| formula | functional | remark | valence-band edge of RbNdSe2 above that of Te3SeO8 [eV] | conduction-band edge of RbNdSe2 above that of Te3SeO8 [eV] |
|---|---|---|---|---|
| rhombohedral RbNdSe2(10-14)/triclinic Te3SeO8(001) heterojunction | r2SCAN+rVV10 with HSE06 band edges | 4f levels left out | 1.93 | 0.524 |